## monoclinic La4 O2 S1 Te3 (space group Cm)
HSE06 results
calculated electronic band gap: 1.2 eV